orthorhombic NaOH by r²SCAN+rVV10, averaged at 300 K → mean hole effective mass m$_h$* 2.15 m_e
TlLuO$_2$ (R$\bar{3}$m) by r²SCAN, averaged at 300 K → mean hole effective mass m$_h$* 0.74 m_e
LiPbSeBr (P4/nmm) by r²SCAN, averaged at 300 K → mean hole effective mass m$_h$* 0.22 m_e
tetragonal TlInSe$_2$ by r²SCAN+rVV10, averaged at 300 K → mean hole effective mass m$_h$* 0.484 m_e
Sr$_2$FeO$_3$ (Immm) by r²SCAN, averaged at 300 K → mean hole effective mass m$_h$* 1.642 m_e
MgGa2GeO6 (R3) by a calculation of effective masses (r²SCAN on HSE06's structure, without spin-orbit coupling) → mean hole effective mass m$_h$* 2.84 m_e, electron density-of-states effective mass 0.30 m_e, m*$_e$ along the lightest axis 0.30 m_e, effective electron mass m$_n$* in the direction of largest mass 0.30 m_e, splitting between the lowest and next conduction bands at the conduction band minimum 3.85 eV, hole density-of-states effective mass 8.47 m_e
Bi$_2$O$_2$S (Pnnm) by r²SCAN+rVV10, averaged at 300 K → mean hole effective mass m$_h$* 1.04 m_e
HgAs$_2$O$_6$ (P$\bar{3}$1m) by r²SCAN+rVV10, averaged at 300 K → mean hole effective mass m$_h$* 1.03 m_e
TaSe$_2$Br$_2$ (C2/m) by a calculation of effective masses (r²SCAN on HSE06+D3's structure, without spin-orbit coupling) → mean hole effective mass m$_h$* 1.53 m_e, electron density-of-states effective mass 3.30 m_e, smallest principal electron effective mass from r2SCAN 0.21 m_e, effective electron mass m$_n$* in the direction of largest mass 6.19 m_e, splitting between the lowest and next conduction bands at the conduction band minimum 1.52 eV, hole density-of-states effective mass 2.89 m_e
B1 CaSe by r²SCAN, averaged at 300 K → mean hole effective mass m$_h$* 0.77 m_e
Ba$_3$SnS$_4$ (R3m) by r²SCAN+rVV10, averaged at 300 K → mean hole effective mass m$_h$* 0.44 m_e
Mn3As2 (P42/nmc) by r²SCAN+rVV10, averaged at 300 K → mean hole effective mass m$_h$* 0.66 m_e
Bi$_2$O$_2$ICl (P4mm) by r²SCAN+rVV10, averaged at 300 K → mean hole effective mass m$_h$* 0.78 m_e
α-quartz GeO2 (P3121) by r²SCAN, averaged at 300 K → mean hole effective mass m$_h$* 8.087 m_e
PbZnO$_2$ (P4mm) by r²SCAN, averaged at 300 K → mean hole effective mass m$_h$* 0.82 m_e
Na2SrCdSb2 (Pmc21) by r²SCAN, averaged at 300 K → mean hole effective mass m$_h$* 0.49 m_e